Computed values

DFT (PBE) run on ZrVSi2 [Pmmm] finished: DOS near E_F (about ±0.2 eV) = 0.752 states/eV per atom
DFT (PBEsol) run on CuCd4P3 [P-6m2], at 1 GPa finished: DOS near E_F (about ±0.2 eV) = 0.298 states/eV per atom
SCAN run on Ti3Co3Ge2Si [P-6], +2% biaxial strain in (0001), no Poisson relaxation finished: DOS near E_F (about ±0.2 eV) = 0.756 states/eV per atom
TPSS run on Nb2CAs MAX phase finished: DOS near E_F (about ±0.2 eV) = 0.352 states/eV per atom
DFT (r2SCAN) run on PtCoO2 [R-3m], -1.5% [11-20] uniaxial strain finished: DOS near E_F (about ±0.2 eV) = 0.133 states/eV per atom, uniaxial tensile stress (negative in compression) = -4.661 GPa
DFT (PBEsol) run on WAg [Cmmm] finished: DOS near E_F (about ±0.2 eV) = 0.634 states/eV per atom, average Fermi velocity = 5.877 10⁵ m/s
DFT (PBE) run on CsCl-type AgLa [Pm-3m], +2% biaxial strain in the (001) plane, other dimensions held finished: DOS near E_F (about ±0.2 eV) = 1.111 states/eV per atom, average Fermi velocity = 4.263 10⁵ m/s, ΔE vs. the undeformed cell = 6.900 meV/atom, average in-plane stress (σ_xx + σ_yy)/2 (tensile > 0) = 1.976 GPa
MS2 run on PtCo3Sn2Si2 [Pm] finished: DOS near E_F (about ±0.2 eV) = 0.518 states/eV per atom